Simulation summary

With HSE06 ΔSCF on r2SCAN+rVV10 geometries, we obtain for a C atom (in C6H18N3O3Sn; bonded to 3 H and N; one of 5 alike) of the adsorbed product of the step O-Sn(NMe2)3* + O3 → O-Sn(NMe2)2(NMeCH2-OOOH)* (earlier: Sn(NMe2)4 binds at O-H and loses NMe2 as HNMe2) on (101) surface of α-cristobalite SiO2 with a single-silanol density of 4.9 nm⁻² (adsorbate coverage of 0.61 per nm²) (remark: its lab check passed, but had no case like this; the product may have lower forms) a core-level C 1s binding energy (from the vacuum level of the adsorbate-free surface, calibrated to one measured line) of 291.41 eV.
With a collision-limit estimate on CCSD(T)//PBE0-D3(BJ), we obtain for the gas-phase reaction ZnH(NH2) → ZnH + NH2 (remark: not checked against measurements) a log10 of an upper bound on the high-pressure rate constant in s⁻¹ (200 °C) of -23.4, a log10 of an upper bound on the high-pressure rate constant in s⁻¹ (300 °C) of -16.4 and a log10 of an upper bound on the high-pressure rate constant in s⁻¹ (400 °C) of -11.4.
Calculations on an extra Al atom in amorphous La2Si2O7 (charge +1, mean over cells) with r²SCAN (remark: a learned potential made the glass) yield a Bader charge of Al (at the start of migration) of 1.87 e, a net spin moment (at the start of migration) of 0 μB, a distance from Al to its nearest atom (at the start of migration) of 1.81 Å and a strain energy of the glass (at the start of migration) of 5.00 eV.
With rev-vdW-DF2, we obtain for an ordered monolayer of the carboxylic acid C5H10O2 (R-COOH → RCOO* + ½ H2, R = butyl) on bare Ag(111) (5.56 molecules per nm², 2 per cell) a number of gauche bonds in the tails of 0 per cell, a mean number of bonds to the surface of 2.5 per molecule and a mean bond length from the molecule's O to the surface's Ag of 2.32 Å.
With CCSD(T)//ωB97X-D3(BJ), we obtain for gaseous B(allyl)Me2 (name: (allyl)dimethylborane) (remark: not checked against measurements; the ion is at best metastable) an adiabatic electron affinity of -0.66 eV and an anion vertical detachment energy of 1.31 eV.
With r2SCAN+rVV10, we obtain for a free-standing (-111) slab of monoclinic (P21/c) HfO2 with 6 cation layers (bare, doped with 1 Al for Hf and 1 interstitial H per 44 Å² cell, dopants in the second cation layer) (remark: not checked against measurements) a mean effective coordination number of Al of 5.4, a mean bond length of Al of 1.931 Å, a mean Bader charge of Al of 2.52 e, a shortest distance from Al to H of 2.26 Å and a mean change in the bond vectors far from the dopants of 0.01 Å.
With r2SCAN ΔSCF, we obtain for an In atom (neighbours O at 2.12, 2.13, 2.15, 2.20 and 2.23 Å; nearest metal Zn at 3.11 Å; 3.04 Å from the defect) at interstitial H (charge +1; as a hydroxyl; nearest metals In at 2.6 Å, Zn at 2.6 Å, In at 2.7 Å, In at 2.9 Å and In at 3.0 Å) in amorphous InZnO_x (In/Zn = 1/1) (remark: not checked against measurements; a learned potential made the glass; includes a lasting rearrangement of the glass; without the cell's charged background, about 0.2 eV higher per unit of positive charge) a core-level In 3d binding-energy shift (relative to its element's mean in the defect-free film) of 0.13 eV.
With r2SCAN+rVV10, we obtain for an isolated Ru adatom on Co(0001) with 25% In in the top layer (remark: this method missed its lab check on metal adatoms; the adatom is metastable, as it's lower once it enters or rearranges the surface; the added element's arrangement is assumed) an adsorption energy from the free atom (negative if bound) of -5.221 eV.
Calculations on the reaction Si-H + H2 → Si-H + H2 of one molecule with one Si-H bond in hydrogenated amorphous silicon nitride (SiN:H) with 20% H (modelled as Si44N62H26) (at one 1.49 Å bond picked for a low transition state, with the attacked Si bonded to 1 H and 3 N, and the leaving H to 1 Si, with the molecule beside it, before it reacts) with r2SCAN+rVV10 (remark: the glass is a bond-switching model) yield a distance from the attacked Si to the leaving H of 1.49 Å, a distance from the attacked Si to the molecule's attacking H of 3.93 Å, a distance from the molecule's attacking H to the transferred H of 0.75 Å and a distance from the leaving H to the transferred H of 3.63 Å.
Calculations on TaF5 on Si(111) terminated by one H atom per surface Si atom (intact molecule, surface coverage 0.87 nm^-2) with HSE06-D3//r2SCAN+rVV10 (remark: not checked against measurements; counts from the monomer, though the vapour can be largely dimers) yield an adsorption energy (negative if bound) of -0.54 eV.
With PBEsol ΔSCF on r2SCAN+rVV10 geometries, we obtain for an F atom (bonded to Ir of the surface; one of 3 alike) of reacted ClF3 (split into Cl (on Ir) and 3 × F (on Ir)) on Ir(111), with a quarter layer of O in fcc hollows (2×2) (coverage 0.98 per nm²) (remark: its lab check passed, but had no case like this; other products may be lower) a core-level F 1s binding energy (from the Fermi level, calibrated to one measured line) of 682.07 eV.
Calculations on the (10-10) IDB* in CdS in P63mc, #186 (image separation of 29 Å) with r²SCAN (remark: not checked against measurements; a shift away from the gap comes only from the repetition) yield a calculated band gap narrowing of -0.009 eV, a valence band edge relative to the perfect crystal's of 0.008 eV and a conduction band edge relative to the perfect crystal's of 0.017 eV.
With HSE06-D3//r2SCAN+rVV10, we obtain for H2S adsorbed on bare rutile GeO2(110) (coverage 0.93 per nm², reacted: split into SH (on Ge) and H (on O), 1 S-H bond opened) (remark: not checked against measurements; depends on the slab's thickness) a reactive adsorption energy from the gas (negative if exothermic) of -1.65 eV.
Calculations on H_i in a-Ga-Zn-O (Ga:Zn = 1:2) (q = +1, hydroxyl site: O coordinated by Ga (1.90 Å), Zn (2.04 Å), Zn (2.26 Å), next O 1.56 Å away from H) with r²SCAN (remark: a learned potential made the glass; this method's wavenumbers just missed their lab check) yield a harmonic O-H stretch wavenumber of 2785 cm-1, a O-H bond length of 1.011 Å and a Bader charge of H of 0.63 e.
With ωB97M-V//ωB97X-D3(BJ), we obtain for the gas-phase ion-pair formation e⁻ + GeH3(OiPr) → GeH2(OiPr)⁺ + H⁻ + e⁻ (remark: not checked against measurements) a thermochemical threshold energy at 0 K of 9.76 eV.
Calculations on an ordered monolayer of the alcohol C8H18O (R-OH → RO* + H*, R = octyl, H* on a surface anion) on clean monoclinic WO3(001) with rev-vdW-DF2 (remark: not checked against measurements; a small difference, which magnifies errors; at one density or more, protons moved, so the layer isn't quite the equation's product) yield a reaction energy per added molecule (on going from 1.84 to 3.69 per nm², negative if favourable) of -1.8 eV.
Calculations on the transition state of the gas-phase protolysis HfF4 + HI → HfF3I + HF (singlet path) with ωB97X-D3(BJ) yield a H-F distance (forming bond) of 1.28 Å and a H-F Mayer bond order (forming bond) of 0.30.
Calculations on a free-standing (100) slab of monoclinic (P21/c) HfO2 with 6 cation layers (1 × (O → NH) per face per cell, cell area 27 Å²) with r2SCAN+rVV10 (remark: not checked against measurements; sensitive to the arrangement of H) yield a magnitude of the difference between its faces' vacuum levels of 0.00 eV and a change in ionisation energy from the bare film (from the bulk band edge, mean of both faces) of -1.59 eV.
Calculations on a C atom (in C4H10AlO; bonded to 3 H and C; one of 2 alike) of reacted AlMe2(OiPr) (split into C4H10AlO (on Ru) and CH4 (with H from the slab, with no bond to the surface)) on Ru(0001) surface with a monolayer of hydrogen adsorbed at fcc hollow sites (adsorbate coverage of 0.99 per nm²) with PBEsol ΔSCF on r2SCAN+rVV10 geometries (remark: its lab check passed, but had no case like this; other products may be lower; the hole is probably overscreened in this small cell) yield a core-level C 1s binding energy (from the Fermi level, calibrated to one measured line) of 284.66 eV.
Calculations on Mo(CO)6 adsorbed on a full inhibitor layer of 1,2,4-triazole (bound by triazole + NH2* → C2H2N3* + NH3; 3.4 per nm²), less one molecule per cell, on non-crystalline Si3N4 with 4.3 surface NH2 and 4.3 surface NH per square nanometer (1.16 nm² slab cell, gas phase at 10 Pa) with transition-state theory on HSE06-D3(BJ)//r2SCAN+rVV10 (remark: not checked against measurements; one patch of a glass that a learned potential made; the slab has a lower form; with estimated vibrations) yield a log10 of the equilibrium fractional coverage by the intact molecule, ignoring reactions (250 °C) of -5.8.
Calculations on an O atom (neighbours Ga at 1.86 Å (which has 4 O), Ga at 1.88 Å (4 O), Zn at 1.98 Å (4 O); 2.56 Å from the defect) at interstitial H (charge -1; as H on metal; nearest metals Ga at 1.6 Å, Ga at 2.1 Å, Zn at 3.3 Å, In at 3.3 Å and Ga at 3.3 Å) in amorphous InGaZnO4 with r²SCAN (remark: such values missed their lab check; a learned potential made the glass; usually not the lowest form at this charge; the sign means little, as η is near 1) yield a quadrupole coupling C_Q of ¹⁷O of 5.22 MHz and a field-gradient asymmetry η of 0.86.
Calculations on the 6-cation-layer rutile (P42/mnm) TiO2(100) slab in vacuum (8 adsorbed H2O per face in a 2×2 cell (54 Å²)) with r2SCAN+rVV10 (remark: not checked against measurements; these methods wrongly put other TiO2 phases below rutile) yield an energy relative to the bulk rutile (P42/mnm) phase and free H2O at 0 K of -299.5 meV per cation.
Calculations on a Hf atom (bonded to 5 O at 1.93 to 2.13 Å; 2.6 Å from the defect's centre; 2.2 Å into the amorphous HfO2 from the interface) at an O vacancy (charge +2; 2.1 Å into the amorphous HfO2 from the interface) in a stack of a-HfO2 on monolayer MoS2 with HSE06 ΔSCF on HSE06+D3(BJ) geometries (remark: atoms' shifts narrowly missed their lab check; one small model of the interface; the frozen core made Hf's shifts 21% too large in test molecules) yield a core-level Hf 4f binding-energy shift (relative to the same atom without the defect) of 0.45 eV.
With HSE06-D3(BJ)//r2SCAN+rVV10, we obtain for the reaction N-H* + RuCpEt(CO)2 → N-Ru(C5H5)(CO)2* + C2H6 (RuCpEt(CO)2 = dicarbonyl(cyclopentadienyl)(ethyl)ruthenium) on AlN(0001) fully covered by NH2 and NH3 in a 3:1 ratio, one per top Al site (1.00 nm² periodic slab model) (remark: r2SCAN+rVV10 missed its lab check on barriers; a lower path may exist; the polar slab has an unscreened field) an activation barrier (from the adsorbed state) of 2.98 eV and a transition-state energy (relative to the separated reactants) of 2.32 eV.
Calculations on an O atom (bonded to 1 In and 1 Ga at 1.78 to 2.05 Å) in amorphous In-Ga-Zn oxide (In:Ga:Zn = 4:2:3) (defect-free, quenched sample 4) with r2SCAN with semicore states (remark: such values missed their lab check; a learned potential made the glass) yield a quadrupole coupling C_Q of ¹⁷O of 4.89 MHz.
With PBE0-D3(BJ) on r2SCAN+rVV10 geometries, we obtain for one Ar atom in OSG (SiCOH) with one methyl group per Si atom (modeled as Si22C22O33H66) (lowest-energy site in one cell, centered 2.24 Å from the nearest atom of the pristine glass, shortest contact Ar–H 2.85 Å) (remark: not checked against measurements; the glass is a bond-switching model) a solution energy (from the free gas, negative if bound) of -0.16 eV.
With PBEsol + defect scattering theory, we obtain for substitutional Cu on the Ru site in RuSi in Pm-3m, #221 (remark: not checked against measurements) a residual resistivity in the dilute limit of 2.30 μΩ cm per at.%.
With ωB97M-V//ωB97X-D3(BJ), we obtain for gaseous TeO2F2 (name: difluorodioxotellurium) a change in the cation's energy on relaxing from the neutral's geometry of -0.60 eV and a change in the anion's energy on relaxing from the neutral's geometry of -1.24 eV.
Calculations on the (32-51) twin grain boundary in hcp hafnium with r²SCAN (remark: this method missed its lab check) yield a grain boundary energy of 0.893 J/m² and an excess volume per area of 0.13 Å.
Calculations on a vacancy of Ga in beta-Ga2O3 in C2/m (charge -1, spin 1, on the Ga site with 4 O at a mean 1.84 Å, about C2h symmetry, nucleus: Ga with 6 O at 1.93 to 2.10 Å, 3.47 Å from the atom with the most spin, mean of 2 alike) with PBEsol on HSE06 geometries (remark: the isotropic part lacks core polarization) yield an isotropic ⁶⁹Ga hyperfine coupling a of -2.84 MHz and an axial ⁶⁹Ga hyperfine coupling b (A∥ = a + 2b) of 0.17 MHz.
Calculations on the gas-phase ion-pair formation e⁻ + SiCl2(CO) → SiCl2⁻ + CO⁺ + e⁻ with B2GP-PLYP-D3(BJ)//ωB97X-D3(BJ) (remark: not checked against measurements) yield a thermochemical threshold energy at 0 K of 12.93 eV.
Calculations on A15 V3As in Pm-3n, #223 (geometry optimized at the r²SCAN level) with HSE06 + Boltzmann transport with a constant mean free path (remark: not checked against measurements; this method found a gap on its coarse mesh, which may be false) yield a transverse orbital magnetoresistance Δρ/ρ (averaged over three axes, with field times mean free path at 100 T nm) of 8.3 %, a transverse orbital magnetoresistance Δρ/ρ (averaged over three axes, with field times mean free path at 1000 T nm) of 160 %, a longitudinal orbital magnetoresistance Δρ/ρ (averaged over three axes, with field times mean free path at 100 T nm) of 2.6 % and a longitudinal orbital magnetoresistance Δρ/ρ (averaged over three axes, with field times mean free path at 1000 T nm) of 20 %.